DFT results

At the ωB97M-V/SMD//B3LYP-D4 level, the aqueous cleavage of the Si-Si bond of Si(BH3⁻)(SiH3)(OH)-SiH3 (a cluster model of silicon with boron) by water (3 further explicit waters, in pure water, direct path with no adduct) (remark: this method missed its lab check; in ωB97M-V/SMD it lies below a neighboring minimum, so is no barrier from that side) shows a Gibbs free energy of TS2 (2 H transfers) relative to the separated reactants at 25 °C of 85.1 kJ/mol. At the HSE06 level, W on Hf's site in HfZrO4 [Pc] (net spin 1 μB at charge +1 and 2 μB at charge 0) (remark: the host also self-traps holes; such values missed their lab check) shows an emission FWHM at 0 K for hole capture in charge state 0 of 0.54 eV. According to transition-state theory on optB88-vdW//r2SCAN+rVV10, the reaction C5H13O2Si* + H2O → C5H14O2Si + OH* at a full inhibitor layer of trimethoxy(propyl)silane (bound by Si(nPr)(OMe)3 → SiC5H13O2* + CH2O* + ½ H2; 2.0 per nm²) on clean (110) surface of molybdenum (1.54 nm² surface unit cell, gas-phase pressure of 10 Pa) (remark: r2SCAN+rVV10 missed its lab check on layers' densities and losses; other bonds change too) has a −kB d ln k_des/d(1/T) of the gaseous product at 250 °C of 1.32 eV and a log10[k_des(product) (s⁻¹)] at 250 °C of 8.6. At the optB88-vdW//rev-vdW-DF2 level, Al(CH2CHCH2)I2 adsorbed on RhAl(110) exposing both Al and Rh atoms (remark: the same calculation in rev-vdW-DF2 missed its lab check on binding energies; some starts fell apart, so it may be short-lived) shows an adsorption Gibbs free energy ΔG_ads(T, p) at T = 200 °C and p = 10 Pa, harmonic approximation of -1.91 eV, an adsorption Gibbs free energy ΔG_ads(T, p) at T = 300 °C and p = 10 Pa, harmonic approximation of -1.61 eV and an adsorption Gibbs free energy ΔG_ads(T, p) at T = 400 °C and p = 10 Pa, harmonic approximation of -1.31 eV. At the LAK + Boltzmann transport with a constant mean free path level, L21 SnTiNi2 (crystal structure from r2SCAN) (remark: the same calculation in r2SCAN missed its lab check; the lattice has imaginary phonons at 295 K in one or more functionals) shows a low-field ordinary Hall constant at 295 K (positive if hole-like) of 3.13 ×10⁻¹⁰ m³/C. At the ωB97M-V/SMD//B3LYP-D4 level, the aqueous oxidation of the Ge-Si bond of Ge(GeH3)2(OH)-SiH3 (a cluster model of SiGe) by HO2⁻ (3 further explicit waters, etchant at 1 mol/L, multistep oxidation) (remark: this method missed its lab check; no saddle was found, so a constrained structure stands in for it) shows a free energy of the second transition state (Ge–Si bond breaking) relative to the isolated reactants at 25 °C of 9.1 kJ/mol. According to optB88-vdW//rev-vdW-DF2, the elementary step MoO(HCl)(NH)Cl* → MoO(NH)Cl* + HCl* on the Mo/N termination of β-Mo2N(001) (remark: the same calculation in rev-vdW-DF2 missed its lab check) has an Ea from the adsorbed reactant of 0.12 eV. According to RPBE, Al3Sc (L12, Cu3Au structure type), Σ5 (210)[001] symmetric tilt GB, Mg on Al site (one solute per 1.12 nm² of boundary area) (remark: not checked against measurements) has a Rice-Wang ΔW_sep per solute, most favorable free-surface site on either side of the fracture (< 0 embrittling) of -0.34 eV. At the r2SCAN with HSE06 band edges level, As at the O position in ferroelectric orthorhombic HfO2 (Wyckoff 4a site, coordinated by 3 Hf and 1 O, mean neighbour distance 2.21 Å) (remark: a charge may not be stable; the host's gap may be too narrow; this method missed its lab check) shows a donor level (0/+) above Ev of 3.18 eV, a donor level (0/+) below Ec of 2.90 eV, an acceptor level (-/0) above Ev of 3.29 eV and an acceptor level (-/0) below Ec of 2.79 eV. At the r2SCAN level, an O atom (bonded to 3 In; 3.80 Å from the defect) at an O vacancy holding two H (charge 0; as two H on metals; the missing O was bonded to 4 In; nearest metals In at 2.1 Å, In at 2.2 Å, In at 2.2 Å, In at 2.3 Å and Zn at 3.5 Å) in amorphous indium-zinc oxide (1:1 In:Zn) (remark: not checked against measurements; a learned potential made the glass; with the core hole its sign may differ) shows an initial-state O 1s core-level shift (CLS) from the mean O binding energy in the defect-free film of -0.21 eV and a defect-induced initial-state shift in the O 1s binding energy of the same atom of 0.00 eV. At the B2GP-PLYP-D3(BJ)//ωB97X-D3(BJ) level, the gas-phase dissociative electron attachment e⁻ + InMe2(OSiH3) → InMe2⁻ + SiH3O (remark: not checked against measurements) shows a thermochemical threshold at 0 K of 3.14 eV. At the r2SCAN-D4//ωB97X-D3(BJ) level, the gas-phase ion-pair formation e⁻ + AlCl2(NHMe) → AlCl(NHMe)⁺ + Cl⁻ + e⁻ (remark: not checked against measurements) shows a thermochemical threshold at 0 K of 8.76 eV. According to r2SCAN-D4//ωB97X-D3(BJ), gaseous Al(NEt2) (name: (diethylamido)aluminium) (remark: this method's mean absolute error is over its lab check's limit) has a vertical ionization energy of 7.57 eV. At the PBE0-D3(BJ)//ωB97X-D3(BJ) level, the gas-phase ion-pair formation e⁻ + GaH → Ga⁺ + H⁻ + e⁻ (remark: not checked against measurements) shows a thermochemical threshold at 0 K of 8.14 eV. According to ωB97X-D3(BJ), gaseous GeMe2(OMe)2⁺ (doublet, cation of: dimethoxydimethylgermane) has a minimum Hirshfeld spin on an individual OCH₃ fragment of 0.00 and a maximum spin population on one MeO ligand (Hirshfeld) of 0.95. According to r2SCAN with HSE06 band edges, Ga at the Zr position in polar orthorhombic ZrO2 (remark: a further charge may be stable; this method missed its lab check) has a most positive stable charge of 1 e and a lowest charge state that is stable of -1 e. According to r2SCAN, tetragonal ZrO2 in P42/nmc with La at 6.25% and Y at 6.25% of the cation sites and O vacancies at 3.12% of the O sites for charge neutrality (0 GPa, Zr28La2Y2O62 quasirandom supercell, single configuration) (remark: not checked against measurements) has a shortest edge length of the pseudo-cubic unit cell of 5.149 angstrom, an intermediate axis length of the pseudocubic unit cell of 5.152 angstrom and a pseudocubic long-axis length of 5.216 angstrom. According to r2SCAN with semicore states, an In atom (bonded to 6 O at 2.12 to 2.50 Å) in amorphous mixed oxide of indium, gallium and zinc in the atomic proportions 1:1:2 (pristine structure from quench run 4) (remark: such values missed their lab check, which had only other elements; a learned potential made the glass) has an indium-115 quadrupolar coupling C_Q of 161 MHz. At the LAK + Boltzmann transport with a constant mean free path level, HfVSi [P4/nmm] (r2SCAN structure) (remark: the same calculation in r2SCAN missed its lab check; so anisotropic that a polycrystal's value can lie far from the mean) shows a low-field ordinary Hall constant at 295 K for a field applied along the a direction (positive if hole-like) of 1.66 ×10⁻¹⁰ m³/C, an ordinary weak-field Hall coefficient at 295 K with the field along the c axis (negative for electron-like carriers) of 0.852 ×10⁻¹⁰ m³/C and an orientationally averaged weak-field ordinary Hall coefficient at 295 K of 1.39 ×10⁻¹⁰ m³/C. According to scalar-relativistic r2SCAN, the Ar–K pair (neutral atoms, isolated) (classical trajectories on the repulsive branch of the lowest potential curve found, Ar impinging on stationary K, laboratory impact energy) (remark: not checked against measurements) has a nuclear stopping cross section at 202 eV of 383 eV Å², a nuclear stopping cross section at 607 eV of 628 eV Å², a nuclear stopping cross section at 2022 eV of 927 eV Å² and a nuclear stopping cross section at 6065 eV of 1200 eV Å². According to r2SCAN+rVV10//rev-vdW-DF2, the reaction BH2OH* → BH2* + OH* on Ru(0001) (remark: the same calculation in rev-vdW-DF2 missed its lab check) has an Ea from the adsorbed reactant of 1.46 eV and an apparent activation energy relative to the gas-phase reactant of -1.05 eV. According to transition-state theory on HSE06-D3(BJ)//r2SCAN+rVV10, the reaction N-H* + MoCl5 → N-MoCl4* + HCl at a full inhibitor layer of 1,2,4-triazole (bound by triazole + NH2* → C2H2N3* + NH3; 3.4 per nm²), less one molecule per cell, on amorphous Si3N4 film surface with NH2 and NH site densities of 4.3 and 4.3 nm⁻², respectively (1.16 nm² surface unit cell, gas-phase pressure of 10 Pa) (remark: not checked against measurements; an unconfirmed saddle; its edge-sharing tetrahedra may be unusually reactive; one patch of a glass that a learned potential made; the slab has a lower form; with estimated vibrations) has an Arrhenius parameter Ea for the rate constant from the adsorbed state at 400 °C of 1.45 eV, a log10 k_fwd (k_fwd in s⁻¹, adsorbed reactant) at 400 °C of 2.4, a lg(k_rev/s⁻¹), T = 400 °C of 10.5 and a lg of the reactive collision probability at the surface at 400 °C of -3.3. According to optB88-vdW//rev-vdW-DF2, NH3/Cu(111) (remark: the same calculation in rev-vdW-DF2 missed its lab check on binding energies) has an adsorption Gibbs free energy ΔG_ads(T, p) at T = 200 °C and p = 10 Pa, harmonic approximation of 0.41 eV, an adsorption Gibbs free energy ΔG_ads(T, p) at T = 300 °C and p = 10 Pa, harmonic approximation of 0.61 eV and an adsorption Gibbs free energy ΔG_ads(T, p) at T = 400 °C and p = 10 Pa, harmonic approximation of 0.82 eV. At the PBEsol level, NiAs-type SnCu [P63/mmc, hexagonal] shows an a of 4.116 angstrom and a unit-cell parameter c of 4.983 angstrom. As measured, it has a = 4.198, c = 5.096 Å (NiAs type). According to B3LYP-D4/C-PCM with 12 explicit outer waters, [Hf(H3SiO4)2(OH)2(H2O)2] in water (octahedral, singlet, ligand bound by 2 O, protonated at O ×6; ligand, in any protonation state: silicate) has a ⟨r(Hf–O_lig)⟩ of 2.038 angstrom, an average Hf–O distance to the hydroxo ligands of 2.050 angstrom, a mean Hf–O(water) bond distance of 2.280 angstrom, a number of hydrogen bonds donated to outer-sphere water molecules of 8 and a no. of H-bonds accepted from outer H₂O of 6. According to PBE0-D3(BJ)//ωB97X-D3(BJ), the product complex of the gas-phase reaction Hf(N(CH3)2)3Cp + SiH3OH → Hf(N(CH3)2)2(OSiH3)Cp + HN(CH3)2 (singlet; second reactant: a molecular model of a lone silanol, in its smallest model; surface modeled: silica) (remark: not checked against measurements) has a ΔH_298 with respect to the isolated reactants of -129.3 kJ/mol. At the optB88-vdW//rev-vdW-DF2 level, Ti(N(CH3)2)4 adsorbed on Si-terminated TiSi(210) (axes b < c < a) (remark: the same calculation in rev-vdW-DF2 missed its lab check on binding energies; some starts fell apart, so it may be short-lived) shows an adsorption Gibbs free energy ΔG_ads(T, p) at T = 200 °C and p = 10 Pa, harmonic approximation of -0.25 eV, an adsorption Gibbs free energy ΔG_ads(T, p) at T = 300 °C and p = 10 Pa, harmonic approximation of 0.11 eV and an adsorption Gibbs free energy ΔG_ads(T, p) at T = 400 °C and p = 10 Pa, harmonic approximation of 0.47 eV. According to r2SCAN, a Si vacancy near the Si4O5N2/Si(001) interface (8.9 Å from interface 2 into the Si, bonded to 4 Si atoms) (remark: one site in one model; a nearby site is lower; a lower state of another sort isn't counted; the defect moves or rebonds away from this site; the same calculation in HSE06 missed its lab check) has a thermodynamic transition level ε(-1/-2) relative to the Si valence band maximum of 0.76 eV. According to PBEsol on HSE06 geometries, an O monovacancy in wurtzite ZnO (spin-1/2 defect with charge +1 in a roughly C_3v configuration) (remark: this charge is never the stable one) has a total spin population on the O atoms of 0.43 electrons and a total spin population on the Zn atoms of 0.57 electrons. At the RPBE ΔSCF on r2SCAN+rVV10 geometries level, a Sb atom (bonded to 3 H) of gaseous antimony trihydride (SbH3) (free gas-phase molecule) (remark: its lab check passed, but lacked some of these elements; its calibration, in a metal, may not carry over) shows a Sb 3d5/2 XPS binding energy on the vacuum scale with single-line experimental calibration of 535.51 eV. At the HSE06 level, D022 HfGa3 [I4/mmm] (r2SCAN structure) shows a ballistic conductance per unit area across the (001) plane of 0.457 ×10¹⁵ S/m², a ballistic conductance per unit area across the (100) plane of 0.522 ×10¹⁵ S/m², a ballistic conductance per unit area across the (110) plane of 0.479 ×10¹⁵ S/m², a ballistic conductance per unit area across the (101) plane of 0.520 ×10¹⁵ S/m² and a ballistic conductance per unit area across the (111) plane of 0.481 ×10¹⁵ S/m². At the PBEsol level, rutile-type TiO2 with 1 substitutional Be on the Ti sublattice and 2 interstitial H per 8-formula-unit cell (space group P1, fully optimized lattice, most stable atomic arrangement found) (remark: not checked against measurements; the rutile cell is partly reconstructed) shows a lowest optical phonon frequency at q = 0 (26-atom cell, no non-analytic correction) of 86 cm⁻¹ and a highest zone-centre optical phonon frequency in the 26-atom cell without LO-TO splitting of 3385 cm⁻¹.